wurtzite AlN (P63mc), Y on Al's site next to a vacancy of N, charge -1, spin 1, about Cs symmetry, nucleus: Al with 4 N at 1.86 to 1.90 Å, 5.32 Å from the atom with the most spin, mean of 2 alike by hybrid DFT (HSE06) (remark: the ground state is unsure; the isotropic part lacks core polarization) => a_iso(²⁷Al) 15.3 MHz, ²⁷Al anisotropic hyperfine constant b (A∥ = a + 2b) 1.02 MHz